crystal & symmetry & theory & remark & result \\
\hline
Rb3TaO4 & Pnma & r²SCAN & - & max. phonon frequency 845 cm⁻¹; mean vibrational frequency 243 cm⁻¹; Debye temperature from the mean lattice vibrational frequency 466 K; widest gap in the phonon density of states 373 cm⁻¹; zero-point energy (ZPE) 45.1 meV/atom; isochoric specific heat capacity (298 K) 0.339 J g⁻¹ K⁻¹ \\
MgTiTeO6 & P-31c & r²SCAN & - & max. phonon frequency 760 cm⁻¹; highest long-wavelength LO phonon frequency ωLO 760 cm⁻¹; mean vibrational frequency 406 cm⁻¹; Debye temperature from the mean lattice vibrational frequency 780 K; widest gap in the phonon density of states 10 cm⁻¹; zero-point energy (ZPE) 75.6 meV/atom \\
GaSnAsO6 & P-31c & r²SCAN & - & max. phonon frequency 768 cm⁻¹; highest long-wavelength LO phonon frequency ωLO 760 cm⁻¹; mean vibrational frequency 424 cm⁻¹; Debye temperature from the mean lattice vibrational frequency 813 K; widest gap in the phonon density of states 9 cm⁻¹; zero-point energy (ZPE) 78.8 meV/atom \\
Cs2CaThTe4 & P2/m & r2SCAN+rVV10 & - & max. phonon frequency 196 cm⁻¹; highest long-wavelength LO phonon frequency ωLO 196 cm⁻¹; mean vibrational frequency 89 cm⁻¹; Debye temperature from the mean lattice vibrational frequency 171 K; widest gap in the phonon density of states 0 cm⁻¹; zero-point energy (ZPE) 16.6 meV/atom \\
Be2GeSiP4 & I-4 & r²SCAN & - & max. phonon frequency 617 cm⁻¹; highest long-wavelength LO phonon frequency ωLO 617 cm⁻¹; mean vibrational frequency 360 cm⁻¹; Debye temperature from the mean lattice vibrational frequency 691 K; widest gap in the phonon density of states 56 cm⁻¹; zero-point energy (ZPE) 67.0 meV/atom \\
TbFeO3 & Pnma & r2SCAN+U & - & max. phonon frequency 655 cm⁻¹; mean vibrational frequency 328 cm⁻¹; Debye temperature from the mean lattice vibrational frequency 630 K; widest gap in the phonon density of states 39 cm⁻¹; zero-point energy (ZPE) 61.1 meV/atom; isochoric specific heat capacity (298 K) 0.377 J g⁻¹ K⁻¹ \\
Cu2MgO4 & R3m & r²SCAN & may be too low, without LO-TO splitting & max. phonon frequency 671 cm⁻¹ \\
MnCrF4 & P21/c & r2SCAN+U & - & max. phonon frequency 581 cm⁻¹; highest long-wavelength LO phonon frequency ωLO 581 cm⁻¹; mean vibrational frequency 251 cm⁻¹; Debye temperature from the mean lattice vibrational frequency 482 K; widest gap in the phonon density of states 0 cm⁻¹; zero-point energy (ZPE) 46.8 meV/atom \\
Fe3TiSn2(PO4)6 & R3 & r2SCAN+U & may be too low, without LO-TO splitting & max. phonon frequency 1235 cm⁻¹ \\
Cu(IO3)2·2H2O & P21/c & r2SCAN+rVV10 & - & max. phonon frequency 3249 cm⁻¹; highest long-wavelength LO phonon frequency ωLO 3249 cm⁻¹; mean vibrational frequency 703 cm⁻¹; Debye temperature from the mean lattice vibrational frequency 1349 K; widest gap in the phonon density of states 1380 cm⁻¹; zero-point energy (ZPE) 130.7 meV/atom \\
Sr4SbAsO & I4mm & r2SCAN+rVV10 & - & max. phonon frequency 424 cm⁻¹; highest long-wavelength LO phonon frequency ωLO 369 cm⁻¹; mean vibrational frequency 141 cm⁻¹; Debye temperature from the mean lattice vibrational frequency 271 K; widest gap in the phonon density of states 22 cm⁻¹; zero-point energy (ZPE) 26.3 meV/atom \\
YRh2Si2 & I4/mmm & r²SCAN & - & max. phonon frequency 443 cm⁻¹; mean vibrational frequency 233 cm⁻¹; Debye temperature from the mean lattice vibrational frequency 446 K; widest gap in the phonon density of states 96 cm⁻¹; zero-point energy (ZPE) 43.3 meV/atom; isochoric specific heat capacity (298 K) 0.316 J g⁻¹ K⁻¹ \\
Ca3Ir4Si4 & I-43m & r²SCAN & - & max. phonon frequency 506 cm⁻¹; mean vibrational frequency 212 cm⁻¹; Debye temperature from the mean lattice vibrational frequency 408 K; widest gap in the phonon density of states 120 cm⁻¹; zero-point energy (ZPE) 39.5 meV/atom; isochoric specific heat capacity (298 K) 0.246 J g⁻¹ K⁻¹ \\
Mn2WSe4 & P1 & r²SCAN & may be too low, without LO-TO splitting & max. phonon frequency 294 cm⁻¹ \\
PaS2I & Pmmn & r2SCAN+rVV10 & - & max. phonon frequency 337 cm⁻¹; highest long-wavelength LO phonon frequency ωLO 337 cm⁻¹; mean vibrational frequency 167 cm⁻¹; Debye temperature from the mean lattice vibrational frequency 321 K; widest gap in the phonon density of states 23 cm⁻¹; zero-point energy (ZPE) 31.1 meV/atom \\
AgTaS3 & Cmcm & r²SCAN & may be too low, without LO-TO splitting & max. phonon frequency 391 cm⁻¹ \\
Sr2MgIrO6 & Fm-3m & r²SCAN & has imaginary modes; may be too low, without LO-TO splitting & max. phonon frequency 818 cm⁻¹ \\
NaH & Fm-3m & r²SCAN & - & max. phonon frequency 933 cm⁻¹; highest long-wavelength LO phonon frequency ωLO 933 cm⁻¹; mean vibrational frequency 447 cm⁻¹; Debye temperature from the mean lattice vibrational frequency 857 K; widest gap in the phonon density of states 295 cm⁻¹; zero-point energy (ZPE) 83.1 meV/atom \\
CaV2O4 & P21/c & r2SCAN+U & - & max. phonon frequency 689 cm⁻¹; highest long-wavelength LO phonon frequency ωLO 685 cm⁻¹; mean vibrational frequency 370 cm⁻¹; Debye temperature from the mean lattice vibrational frequency 710 K; widest gap in the phonon density of states 0 cm⁻¹; zero-point energy (ZPE) 68.9 meV/atom \\
MgSc2Te4 & Fd-3m & r2SCAN+rVV10 & - & max. phonon frequency 276 cm⁻¹; highest long-wavelength LO phonon frequency ωLO 276 cm⁻¹; mean vibrational frequency 140 cm⁻¹; Debye temperature from the mean lattice vibrational frequency 269 K; widest gap in the phonon density of states 17 cm⁻¹; zero-point energy (ZPE) 26.1 meV/atom \\
CsRb2SiF7 & P4/mbm & r²SCAN & - & max. phonon frequency 786 cm⁻¹; highest long-wavelength LO phonon frequency ωLO 781 cm⁻¹; mean vibrational frequency 270 cm⁻¹; Debye temperature from the mean lattice vibrational frequency 517 K; widest gap in the phonon density of states 151 cm⁻¹; zero-point energy (ZPE) 50.2 meV/atom \\
ordered Cd0.5Zn0.5Te & Cm & r2SCAN+rVV10 & - & max. phonon frequency 196 cm⁻¹; highest long-wavelength LO phonon frequency ωLO 196 cm⁻¹; mean vibrational frequency 114 cm⁻¹; Debye temperature from the mean lattice vibrational frequency 219 K; widest gap in the phonon density of states 0 cm⁻¹; zero-point energy (ZPE) 21.2 meV/atom \\
ordered MgSe0.5S0.5 & P-4m2 & r²SCAN & - & max. phonon frequency 394 cm⁻¹; highest long-wavelength LO phonon frequency ωLO 394 cm⁻¹; mean vibrational frequency 219 cm⁻¹; Debye temperature from the mean lattice vibrational frequency 421 K; widest gap in the phonon density of states 38 cm⁻¹; zero-point energy (ZPE) 40.8 meV/atom \\
AgPdP2O7 & C2 & r²SCAN & has imaginary modes; may be too low, without LO-TO splitting & max. phonon frequency 1120 cm⁻¹ \\
SrRhTeO6 & P-31c & r²SCAN & - & max. phonon frequency 700 cm⁻¹; mean vibrational frequency 373 cm⁻¹; Debye temperature from the mean lattice vibrational frequency 716 K; widest gap in the phonon density of states 97 cm⁻¹; zero-point energy (ZPE) 69.4 meV/atom; isochoric specific heat capacity (298 K) 0.404 J g⁻¹ K⁻¹ \\
MgWO4 & Pbcn & r²SCAN & - & max. phonon frequency 946 cm⁻¹; mean vibrational frequency 405 cm⁻¹; Debye temperature from the mean lattice vibrational frequency 776 K; widest gap in the phonon density of states 99 cm⁻¹; zero-point energy (ZPE) 75.2 meV/atom; isochoric specific heat capacity (298 K) 0.398 J g⁻¹ K⁻¹ \\
Zr3TiN4 & R-3m & r²SCAN & - & max. phonon frequency 539 cm⁻¹; mean vibrational frequency 340 cm⁻¹; Debye temperature from the mean lattice vibrational frequency 653 K; widest gap in the phonon density of states 177 cm⁻¹; zero-point energy (ZPE) 63.3 meV/atom; isochoric specific heat capacity (298 K) 0.415 J g⁻¹ K⁻¹ \\
Sr2LaNbN4 & Pmn21 & r²SCAN & - & max. phonon frequency 781 cm⁻¹; highest long-wavelength LO phonon frequency ωLO 772 cm⁻¹; mean vibrational frequency 300 cm⁻¹; Debye temperature from the mean lattice vibrational frequency 576 K; widest gap in the phonon density of states 57 cm⁻¹; zero-point energy (ZPE) 55.8 meV/atom \\
Mg5Pd10Si16 & F-43m & r²SCAN & may be too low, without LO-TO splitting & max. phonon frequency 490 cm⁻¹ \\
K2CoSe2 & Ibam & r2SCAN+rVV10 & - & max. phonon frequency 245 cm⁻¹; highest long-wavelength LO phonon frequency ωLO 244 cm⁻¹; mean vibrational frequency 127 cm⁻¹; Debye temperature from the mean lattice vibrational frequency 244 K; widest gap in the phonon density of states 16 cm⁻¹; zero-point energy (ZPE) 23.7 meV/atom \\
AlBS3 & Cmc21 & r2SCAN+rVV10 & - & max. phonon frequency 787 cm⁻¹; highest long-wavelength LO phonon frequency ωLO 787 cm⁻¹; mean vibrational frequency 350 cm⁻¹; Debye temperature from the mean lattice vibrational frequency 671 K; widest gap in the phonon density of states 64 cm⁻¹; zero-point energy (ZPE) 65.1 meV/atom \\
Ag2In2TeS3 & C2 & r2SCAN+rVV10 & - & max. phonon frequency 336 cm⁻¹; highest long-wavelength LO phonon frequency ωLO 336 cm⁻¹; mean vibrational frequency 154 cm⁻¹; Debye temperature from the mean lattice vibrational frequency 295 K; widest gap in the phonon density of states 35 cm⁻¹; zero-point energy (ZPE) 28.6 meV/atom \\